Calculated properties

* Au [Fm-3m], (111) surface, 4.7 Å film: PBE+D3 work function 5.41 eV; vs measured: work function = 5.31 eV (fcc, (111) face)
* (1 1 0) zinc-blende SiGe surface, slab thickness 7.8 Å, H-passivated: LDA calculated smallest direct gap 1.149 eV